According to RPBE//rev-vdW-DF2, CH₂OH adsorbed on Ru(0001) with a precoverage of 5.9 CO nm⁻² (slab area 1.02 × 10⁻¹⁴ cm² per cell) (remark: the same calculation in rev-vdW-DF2 missed its lab check on clean surfaces) has a formation energy E_f with respect to gaseous CH₄, H₂O and H₂ of 1.89 eV and a weakening of adsorption relative to the clean surface (positive if weaker) of 0.19 eV.
According to rev-vdW-DF2, CHCCHCC on the (100) surface of iridium (remark: this method missed its lab check) has a formation energy relative to CH₄(g) and H₂(g) of 5.05 eV.
According to optB88-vdW//rev-vdW-DF2, CH₃CH₂O on Rh(111) with 2.5 Me-amd nm⁻² preadsorbed (1.57 nm² cell, Me-amd: N,N'-dimethylacetamidinate) (remark: the same calculation in rev-vdW-DF2 missed its lab check on clean surfaces) has a formation energy E_f with respect to gaseous CH₄, H₂O and H₂ of 1.09 eV.